Computed values

* Ni2AuIn (P4/mmm, No. 123): DFT-r2SCAN crystallographic density Dx 12.40 g/cc, average nearest-neighbour interatomic distance 2.688 Å, a-axis length 3.999 Å, length of lattice vector c 3.592 Å, mean Ni-site bond distance (CN = 12) 2.735 Å
* YRhNi (Imma, No. 74): DFT-r2SCAN crystallographic density Dx 8.505 g/cc, average nearest-neighbour interatomic distance 2.684 Å, a-axis length 5.001 Å, unit-cell edge length b 5.377 Å, length of lattice vector c 7.275 Å, mean Y-site bond distance (CN = 16) 3.069 Å
* CoAgSn2 (P-3m1): DFT-r2SCAN crystallographic density Dx 8.548 g/cc, average nearest-neighbour interatomic distance 2.616 Å, a-axis length 4.095 Å, length of lattice vector c 5.407 Å, mean Ag-site bond distance (CN = 8) 2.840 Å
* Ta2Ti2GeSi (P4mm): DFT-r2SCAN crystallographic density Dx 9.768 g/cc, average nearest-neighbour interatomic distance 2.610 Å, a-axis length 3.613 Å, length of lattice vector c 7.270 Å, mean Ta-site bond distance (CN = 5) 2.668 Å
* dititanium carbide (P-3m1, No. 164): DFT-r2SCAN crystallographic density Dx 4.491 g/cc, average nearest-neighbour interatomic distance 2.113 Å, a-axis length 3.059 Å, length of lattice vector c 4.915 Å, mean Ti-site bond distance (CN = 3) 2.113 Å
* MoSi2C3 (P3m1, No. 156): DFT-r2SCAN crystallographic density Dx 4.658 g/cc, average nearest-neighbour interatomic distance 1.909 Å, a-axis length 3.100 Å, length of lattice vector c 8.060 Å, mean Mo-site bond distance (CN = 4) 2.041 Å
* BeZn4S4Te (R3m, No. 160): DFT-r2SCAN crystallographic density Dx 4.321 g/cc, average nearest-neighbour interatomic distance 2.294 Å, a-axis length 3.847 Å, length of lattice vector c 47.35 Å, mean Be-site bond distance (CN = 4) 2.247 Å
* CuHg2GaSeS3 (P1, No. 1): DFT-r2SCAN crystallographic density Dx 6.463 g/cc, average nearest-neighbour interatomic distance 2.371 Å, a-axis length 5.726 Å, unit-cell edge length b 5.731 Å, length of lattice vector c 6.852 Å, mean Se–neighbor distance (4 nearest neighbors) 2.545 Å
* Au2AgSi (R-3m, No. 166): DFT-PBEsol crystallographic density Dx 13.37 g/cc, average nearest-neighbour interatomic distance 2.676 Å, a-axis length 2.983 Å, length of lattice vector c 25.62 Å, mean Si-site bond distance (CN = 12) 2.795 Å
* Co3Ag2Ru3 (P3m1, No. 156): DFT-r2SCAN (remark: not the ground state) crystallographic density Dx 10.62 g/cc, average nearest-neighbour interatomic distance 2.553 Å, a-axis length 2.670 Å, length of lattice vector c 17.61 Å, mean Ru-site bond distance (CN = 12) 2.677 Å
* TiMoCN (P31m, No. 157): DFT-r2SCAN crystallographic density Dx 6.513 g/cc, average nearest-neighbour interatomic distance 2.045 Å, a-axis length 5.142 Å, length of lattice vector c 5.672 Å, average Ti-site bond length (first coordination sphere) 2.126 Å
* TaFeNi2 (I4/mmm, No. 139): DFT-r2SCAN crystallographic density Dx 11.88 g/cc, average nearest-neighbour interatomic distance 2.575 Å, mean Fe–neighbor distance (12 nearest neighbors) 2.596 Å